Simulation summary

Compound	Space group	Case	Functional	Remark	E_form [eV]
TaHf4VC6	P1	neutral vacant C site (Va_{C}) (next to 4 Hf and 2 V), pure-element reservoirs, 36-atom supercell	PBEsol	-	0.20
CoPt9Cu2	P4/mmm	neutral Pt vacancy (site 3 of 4), 48-atom cell, from the pure elements	PBEsol	doubtful	1.58
GaCo7	Fm-3m	neutral vacant Co site (VCo) (next to 10 Co and 2 Ga), supercell of 32 atoms, under gallium-rich conditions	r²SCAN	-	1.41
GaTi3	Pm-3n	neutral vacant Ti site (VTi), supercell of 32 atoms, under titanium-rich conditions	PET-OMat-S (machine-learned potential)	-	1.94